{"compound": "CuGa2Ni3Zr2", "space_group": "No. 156", "system": "Sn dopant on a Ga site (next to 3 Cu and 3 Ni), 1 in every 8 substituted", "method": "r2SCAN", "substitution energy [eV]": 0.5}